First-principles data

F-terminated α-quartz SiO2(0001) (9.7 F/nm²), etch step (*O)2SiF2 + H(g) → (*O)SiHF2 + *O• (H• breaking the Si-O back bond, from the Si side), 1.44 nm² cell by r²SCAN+rVV10 (remark: one edge is a state of the slab's back) -> vacuum-referenced highest occupied eigenvalue of the slab prior to the step -9.36 eV, pre-reaction lowest unoccupied energy level of the slab with respect to vacuum -2.79 eV